Simulation summary

Formula & Symmetry & Theory & Density of states within about 0.2 eV of the Fermi level [states/eV per atom] & Spin polarisation near the Fermi level [%] & Largest spin moment on one atom [μB] \\
\hline
monoclinic Pt$_{6}$Ni$_{2}$Al intermetallic & C2/m & hybrid DFT (HSE06) & 0.392 & -16.62 & 1.374 \\